Computed values

formula  space group  case  theory  remark  result  experiment
La6Co2Ni  P-31m  (11-20) surface, 10.3 Å film  AM05  -  density of states within about 0.2 eV of the Fermi level 1.028 states/eV per atom  -
Fe4CoNi3B4  Amm2  neutral B-on-Fe antisite (next to 4 B, 1 Co, 3 Fe and 7 Ni), 36-atom cell  GGA-PBEsol  -  density of states within about 0.4 eV of the Fermi level 0.883 states/eV per atom; spin polarisation near the Fermi level -25.95 %; net spin moment of the cell 20.12 μB; largest spin moment on one atom 1.787 μB  -
ZnTe (zinc telluride)  R-3m  -  HISS  -  calculated smallest direct gap 1.911 eV; hole mass (harmonic mean over directions) 0.326 m_e  ZnTe (F-43m): band gap = 2.3 eV (bulk); ZnTe (zinc blende, F-43m): hole mass = 0.6 m_e (single value)
ordered Cd0.5Hg0.5Te(11-20) surface  P3m1  11.5 Å thick layer  HSE  -  electron affinity 4.0 eV  -
NbMoN2  P6_3/mmc  -  PET-MAD-S 1.6 (machine-learned potential)  -  elastic constant C44 233.4 GPa; Poisson's ratio (Hill average) 0.217; longitudinal speed of sound in a polycrystal 7.776 km/s; transverse speed of sound in a polycrystal 4.672 km/s; elastic Debye temperature 703.3 K  -
In4SbSe3  I4/mmm  (100) surface, 5.9 Å film  r²SCAN+D3(BJ)  -  density of states within about 0.2 eV of the Fermi level 0.253 states/eV per atom  -
La4Te3S  R-3m  (11-20) surface, 8.7 Å film  HSE  -  work function 2.6 eV  -
GeP (germanium phosphide)  -  neutral phosphorus monovacancy in a sheet, supercell of 48 atoms  GGA-PBEsol  doubtful: a missing or small moment may come from starting with too little spin, or none  work function 5.2 eV  -
MnGaGe  I4/mmm  (001) surface, 11.5 Å film  GGA-PBEsol  -  mean distance to the nearest neighbour 2.548 Å; distance between the film's outermost nuclei 9.591 Å; shortest distance between two atoms 2.489 Å  -
Cs2KRhCl6(110) surface  Fm-3m  7.4 Å thick layer  HISS+SOC  -  calculated band gap 4.2 eV  -
Sc5ZrN6  C2/m  (010) surface, 4.8 Å film  HSE  doubtful: it includes the strain energy of another functional's geometry  surface energy 3.2 J/m2  -
Zr6In2N  Fm-3m  phosphorus substitutional on nitrogen, substituted fraction x = 1/4  DFT-LDA  -  substitution energy 2.1 eV  -
Cs2InCrI6  Fm-3m  -  DFT-LDA  not the ground state  net moment 0.3 μB/atom  -
V6Cr7  R-3m  zirconium substitutional on vanadium (15-fold site), substituted fraction x = 1/24  r²SCAN  -  lattice constant a 4.704 Å; lattice constant c 25.85 Å; mean distance from the doped site to its 15 nearest neighbours 2.880 Å; change in volume per atom 1.280 %  -
AgHg2GaSe4  I-42m  -  r²SCAN  -  energy of formation -0.4 eV/atom  -
Mg3BeC2  Pn-3m  -  HSE  -  volume 12 Å³/atom  -